Simulation summary

## am-Al2O3 with a surface OH concentration of 7.2 per nm², surface O atom (bonded to 3 Al, and to Hf of the adsorbate; 1.9 Å below the adsorbate-free surface's top heavy atom) beside intact adsorbed Hf(OiPr)4, surface concentration Γ = 0.45 nm⁻²
HSE06 ΔSCF on r2SCAN+rVV10 geometries results
remark: its lab check passed, but had no case like this; one small patch, and a learned potential made the glass; the surface is metastable, as it has a lower form
O 1s binding energy (referenced to the vacuum level of the adsorbate-free surface, calibrated to one measured line): 535.73 eV
XPS chemical shift of O 1s from the substrate component: -0.26 eV

## vapor-phase conversion of Ru(CO)3 into RuH(SiCl3)(CO)3 via SiHCl3 oxidative addition
r2SCAN-D4//ωB97X-D3(BJ) results
remark: the same calculation in ωB97M-V missed its lab check on transition metals' reaction enthalpies
enthalpy of reaction at 298 K: -184.4 kJ mol⁻¹

## (110) facet of CoF2, reaction Co* + F* + Hacac(g) → Co(acac)* + HF(g) at a top Co atom (originally bonded to 5 F), in-plane supercell area: 1.25 nm2
RPBE//r2SCAN+rVV10 results
remark: not checked against measurements; its electronic state is in doubt
reaction energy of the ligand uptake step: 0.22 eV

## GaAs(110) clean surface, reaction PH3(g) → PH2* + H* (dissociative adsorption; PH2 goes to the Ga atom and H to the As atom) at two top atoms that face each other across a trough (bare Ga and bare As), 1.35 nm² simulation cell
r2SCAN+rVV10 results
remark: not checked against measurements
adsorption energy prior to reaction, negative for binding: -0.82 eV
energy change on going from the separated reactants to the product: -0.28 eV

## bare tetragonal SrTiO3(001), TiO2-ended, ordered monolayer of the sulfonic acid C12H26O3S (R-SO3H → RSO3* + H*, R = dodecyl, H* on a surface anion), 3-molecule cell, 4.95 molecules/nm²
r2SCAN+rVV10 on rev-vdW-DF2 geometries results
remark: not checked against measurements
energy change per molecule on reaction of the gas with the uncoated surface (negative if energy is released): -3.25 eV

## the gas-phase abstraction Ir(Me-amd)(CO)2 + CH3 → Ir(CH3NC(CH3)NCH2)(CO)2 + CH4, Me-amd: N,N'-dimethylacetamidinate
transition-state theory with Eckart tunneling on ωB97M-V//ωB97X-D3(BJ) results
remark: not checked against measurements
log10 k at 100 °C (high-pressure limit, k in cm³ molecule⁻¹ s⁻¹): -17.3
log10 k at 200 °C (high-pressure limit, k in cm³ molecule⁻¹ s⁻¹): -16.5
log10 k at 300 °C (high-pressure limit, k in cm³ molecule⁻¹ s⁻¹): -15.9
log10 k at 400 °C (high-pressure limit, k in cm³ molecule⁻¹ s⁻¹): -15.4

## gas-phase conversion of ScH2Br to ScH3 via protonolysis by H2 with release of HBr
collision-limit rate theory on PBE0-D3(BJ)//ωB97X-D3(BJ) results
remark: the same calculation in ωB97M-V missed its lab check on rates; no saddle was found, and the real rate may be far lower
log10 rate constant (upper bound, cm3 molecule-1 s-1, 100 °C, high-P limit): -39.8
log10 rate constant (upper bound, cm3 molecule-1 s-1, 200 °C, high-P limit): -33.2
log10 rate constant (upper bound, cm3 molecule-1 s-1, 300 °C, high-P limit): -29.0
log10 rate constant (upper bound, cm3 molecule-1 s-1, 400 °C, high-P limit): -26.0

## interstitial O near the a-HfO2/a-SiO2 interface, 6.0 Å deep in the amorphous HfO2 measured from interface #1, number of bonds: 2 to O for charge +2 e, 3 to Hf for charge -2 e
TASK results
remark: one site in one model; the same calculation in HSE06 missed its lab check
thermodynamic transition level ε(+2/+1) relative to the valence band maximum of amorphous HfO2: 0.71 eV
thermodynamic transition level ε(+1/0) relative to the valence band maximum of amorphous HfO2: 0.77 eV

## β-ZrF4(100) decorated with a single ZrF4 unit, reaction Zr(NMe3)2* + 4 F* → ZrF4(NMe3)2(g) at the added Zr atom (originally bonded to 6 F), in-plane supercell area: 1.54 nm2
HSE06-D3(BJ)//r2SCAN+rVV10 results
remark: not checked against measurements
etch product desorption energy: 2.16 eV

## organosilicate glass (SiCOH) with CH2 as a quarter of its bridges (modelled as Si32C16O48H32), reaction Si-C + HBr → Si-Br + H-C of one molecule with one Si-C bond, at one 1.85 Å bond picked as typical, with the attacked Si bonded to 2 O and 2 C, and the leaving C to 2 H and 2 Si at angles of 109°, 109° and 110° to the bond
r2SCAN on r2SCAN+rVV10 geometries results
remark: the same calculation in r2SCAN+rVV10 missed its lab check on reaction energies; the glass is a bond-switching model
product-state energy with the free molecule plus empty glass as the zero of energy (negative = more stable): 0.72 eV

## 4H-SiC, Zn_{Si} defect, hexagonal Si site, net spin 2 μB at charge 0 and 1 μB at charge -1, metastable configuration at charges 0 and -1
HISS results
remark: the spin is unsure; from an extrapolated curve; such barriers missed their lab check, and real ones can be far lower
classical thermal barrier for hole capture from the 1D configuration-coordinate model, starting charge state -1: 0.23 eV

## the reaction Co(tmeda)(C2H5)Cl* + H* → Co(tmeda)Cl* + C2H6* on Co(0001), tmeda: tetramethylethylenediamine
r2SCAN+rVV10//rev-vdW-DF2 results
remark: the same calculation in rev-vdW-DF2 missed its lab check; its magnetic state may differ from rev-vdW-DF2's; the barrier may be far too high, as the path may not begin at the reactant's lowest pose; further bonds break past the saddle
barrier height from the separately adsorbed reactants: 1.45 eV

## product complex of the vapor-phase ligand redistribution SnHCl3 + AlH3 → SnH2Cl2 + AlH2Cl, singlet spin state
ωB97M-V//ωB97X-D3(BJ) results
remark: not checked against measurements
H − H(separated reactants) at 298 K: -146.0 kJ mol⁻¹

## defect complex of C_O and F near the interface of amorphous HfO2 on amorphous In2O3, d_int = 2.3 Å (in a-In2O3, from interface #1)
hybrid DFT (HSE06) results
remark: one site in one model; includes a wider rearrangement of the stack; a lower state of another sort isn't counted; an unsure charge correction; not checked against measurements
detachment energy of fluorine as a free atom when the Fermi level lies at the valence band edge of amorphous In2O3: 1.80 eV
fluorine binding energy (positive when bound, relative to the free atom) for a midgap Fermi level in amorphous In2O3: 2.82 eV
energy gain on capture of a free F atom (positive if bound), Fermi level at the a-In2O3 conduction band minimum: 3.84 eV

## amorphous gallium zinc oxide with an atomic Ga:Zn ratio of 2:1, O atom (bonded to 2 Ga and 1 Zn; 3.56 Å from the defect) at interstitial H (charge -1; as a hydroxyl; nearest metals Ga at 2.4 Å, Zn at 2.5 Å, Zn at 3.1 Å, Ga at 3.1 Å and Zn at 3.2 Å)
LAK on r2SCAN geometries results
remark: such values missed their lab check; a learned potential made the glass; it may ionize in a larger cell; metals trap two of the electrons
¹⁷O NMR quadrupolar coupling parameter C_Q: 4.82 MHz

## CpH adsorbed on Al/Cu-terminated η2-CuAl(001) (axes b < c < a)
r2SCAN+rVV10//rev-vdW-DF2 results
remark: the same calculation in rev-vdW-DF2 missed its lab check on binding energies
ΔG_ads (harmonic approximation, 200 °C, 10 Pa): -0.36 eV
ΔG_ads (harmonic approximation, 300 °C, 10 Pa): -0.08 eV
ΔG_ads (harmonic approximation, 400 °C, 10 Pa): 0.20 eV

## amorphous-phase GeSe2, one HCl molecule, at one cell's bottleneck, in a ring of 10 Ge and 10 Se atoms, centred 2.49 Å from the nearest atom of the undisturbed glass, closest contact H to Se 2.03 Å
r2SCAN+rVV10 results
remark: not checked against measurements; a learned potential made the glass
permeation barrier (highest point on the lowest-barrier path through the glass, relative to the free gas): 0.25 eV
diffusion barrier (highest point on the lowest-barrier path through the glass, relative to the lowest-energy site): 0.72 eV
ΔZPE (permeation barrier): 0.03 eV

## atomic Cl adsorbed on Ni/Si-terminated NiSi(111) precovered with 0.6 iPr-dad per nm², 1.54 nm² cell, iPr-dad: 1,4-diisopropyl-1,4-diazabutadiene
optB88-vdW//rev-vdW-DF2 results
remark: the same calculation in rev-vdW-DF2 missed its lab check on clean surfaces
binding energy to the surface (negative if bound): -3.89 eV

## cubic GaAl3P4 in P-43m, no. 215, Cu_{Al} defect, ordered alloy
DFT (r2SCAN) results
remark: this charge state isn't settled
shortest Cu–P separation, defect charge 0: 2.29 Å
Cu dopant offset from the lattice site at q = 0: 0.07 Å

## MgO, V_{O}–Sc_{Mg} center, charge 0, spin 1/2, about C2v symmetry, nucleus: Mg with 5 O at 2.07 to 2.13 Å, 2.94 Å from the atom with the most spin, mean of 2 alike
hybrid DFT (HSE06) results
e²qQ/h for ²⁵Mg: -0.93 MHz
spin-up minus spin-down electron count in the atom's Voronoi cell: 0.010 electrons
local s-channel spin population (PAW-sphere projection): -0.001 electrons
d-projected spin magnetization within the atom's PAW sphere: 0.001 electrons

## gas-phase reaction of Ta(CH3)3Cl2 with CH3C(O)OH to form Ta(CH3C(O)O)(CH3)3Cl by proton transfer and HCl elimination
transition-state theory with Eckart tunneling on r2SCAN-D4//ωB97X-D3(BJ) results
remark: the same calculation in ωB97M-V missed its lab check on rates
log10 k at 100 °C (high-pressure limit, k in cm³ molecule⁻¹ s⁻¹): -14.1
log10 k at 200 °C (high-pressure limit, k in cm³ molecule⁻¹ s⁻¹): -14.3
log10 k at 300 °C (high-pressure limit, k in cm³ molecule⁻¹ s⁻¹): -14.5
log10 k at 400 °C (high-pressure limit, k in cm³ molecule⁻¹ s⁻¹): -14.5

## amorphous phase of In-Ga-Zn-O with 10:1:1 cation stoichiometry, Ga atom (bonded to 4 O at 1.82 to 1.87 Å), pristine structure from quench run 7
LAK on r2SCAN geometries results
remark: such values missed their lab check; a learned potential made the glass
⁷¹Ga quadrupolar coupling constant C_Q: -11.0 MHz

## polar orthorhombic (Pca21) ZrO2, (011) film at -3% biaxial strain, uniform polarization reversal through the tetragonal structure
DFT-PBEsol results
remark: not checked against measurements
ferroelectric switching barrier: 28.5 meV per formula unit
half the switched polarization along c: 59.6 μC cm⁻²

## (2×1)-reconstructed Ge(100) surface with each dimer atom capped by a single H, etch step (*Ge)GeF3 + HF(g) + NH3(g) → *GeH + GeF4(g) + NH3(g) (HF breaking the last Ge-Ge back bond, with NH3 as the proton's relay; once the site has reacted with 2 HF), lateral cell size: 1.28 nm²
RPBE//r2SCAN+rVV10 results
remark: not checked against measurements; may include the relief of strain in an etched pit
ΔE_rxn with reactants and products at infinite separation: -0.04 eV
energy change on forming the adsorbed products from the separated reactants: 0.28 eV
energy to remove the two co-adsorbed product molecules to the gas phase: -0.32 eV

## the aqueous cleavage of the Si-Si bond of SiH-Si at a corner of a ten-atom cage cut from silicon and capped with H, as on a (111) face (a cluster model of silicon) by OH⁻ with N(CH3)4⁺, 3 further explicit waters, etchant at 1 mol/L, its parts already together, associative path
r2SCAN-D4/SMD//B3LYP-D4 results
remark: this method missed its lab check; no saddle was found, so a constrained structure stands in for it
Gibbs energy change from the separated reactants to transition state 2 (Si–Si bond scission) at 25 °C: 41.7 kJ mol⁻¹

## amorphous In-Zn oxide (In:Zn = 1:5), In atom (bonded to 5 O; 3.67 Å from the defect) at an O vacancy (charge 0; the missing O was bonded to 2 In and 2 Zn; nearest metals In at 1.2 Å, Zn at 2.0 Å, In at 2.5 Å, Zn at 2.7 Å and Zn at 3.6 Å)
DFT (r2SCAN) results
remark: such values missed their lab check, which had only other elements; a learned potential made the glass
nuclear quadrupole interaction constant C_Q(¹¹⁵In): 331 MHz
asymmetry parameter of the nuclear quadrupole interaction: 0.66

## bare Al(111) surface, band of the antisymmetric Si-C stretch of CH3 bonded to Si (mixed with the rock of CH3 bonded to Si; 2 modes per cell) at the reacting site after the step SiMe3(NMe2) → SiMe3* + NMe2*, slab model with a cell area of 1.1 nm²
r2SCAN+rVV10 results
remark: such values missed their lab check in r2SCAN+rVV10; the product may have lower forms
mean harmonic wavenumber weighted by IR intensity: 674 cm⁻¹
harmonic wavenumber with deuterium substituted for hydrogen: 528 cm⁻¹

## hydroxylated wurtzite ZnO(0001) with a bridging OH density of 5.6 × 10¹⁴ cm⁻², I atom (in I3Sn; bonded to Sn) of the adsorbed product of the step O-H* + SnI4 → O-SnI3* + HI, surface concentration Γ = 0.92 nm⁻²
HSE06 ΔSCF on r2SCAN+rVV10 geometries results
remark: not checked against measurements; the slab has an unscreened polarization field; the product may have lower forms; less sure, as electrons probably drifted into a level that the hole pulls down
I 3d5/2 XPS chemical shift referenced to the I atom bonded to Sn in the free SnI4 molecule: -2.83 eV

## GaN(10-10) with all top-layer Ga and N atoms singly terminated by OH and H, respectively, etch step *Ga + *OH + HF(g) + NH3(g) → *Ga-F + H2O(g) + NH3(g) (HF turning OH into H2O, with NH3 as the proton's relay), lateral cell size: 0.99 nm²
HSE06-D3(BJ)//r2SCAN+rVV10 results
remark: not checked against measurements; a higher saddle may lie on the way; the saddle covers only a later part of the step; the saddle covers only part of the step
reverse activation energy relative to the adsorbed products: 0.17 eV

## hexagonal WS2 (2H, P63/mmc) with 6.25% Cl occupancy of the S site (2.3×10²¹ Cl atoms/cm³), bulk, supercell with neutral dopants, fixed undoped r2SCAN+rVV10 lattice, Wyckoff site symmetry 3m, spin-orbit coupling omitted
HSE06 on r2SCAN+rVV10 geometries results
remark: this method missed its lab check; another form is close in energy, and other methods may prefer it
optical effective mass of the undoped host in the rigid-band approximation at the same electron concentration: 0.595 m0
unscreened ħω_p (undoped host, rigid bands, same electron concentration): 2.31 eV

## α-Ga2O3 (R-3c) doped with Ti on 6.25% of the Ga sites (2.6×10²¹ cm⁻³), periodic neutral dopants, r2SCAN lattice of the undoped material, dopant site symmetry 1, SOC not included
LAK on r2SCAN geometries results
remark: not checked against measurements; another form is close in energy, and other methods may prefer it
theoretical average energy of the spin-majority Ti d gap state, referenced to the valence-band maximum: 3.87 eV
theoretical bottom of the majority-spin titanium d band inside the band gap above the valence-band edge: 3.86 eV
theoretical upper band edge of the in-gap Ti d level (majority spin) above the VB edge: 3.88 eV
majority-spin in-gap Ti d level occupation: 100 %
titanium share of the majority-spin Ti d band in the band gap: 88 %

## (210)-oriented cubic TiC surface in Fm-3m, no. 225, 15.5 Å thick slab, stepped cleavage, 4.33 × 9.68 Å surface cell, Ti atom 0.26 Å below the topmost atom on one of the two surfaces
DFT (r2SCAN) results
remark: may depend on the slab's thickness
q_Bader: 1.63 e
shortest titanium-carbon distance: 1.955 Å